Simulation summary

Calculations on Ti4ON3 [Pm-3m] (absolute temperature 300 K) with DFT (r2SCAN) yield a median mean free path Λ of thermal energy carriers of 220 nm, a median v_g (heat carriers) of 4.7 km s⁻¹ and a median relaxation time τ of the heat carriers of 39 ps.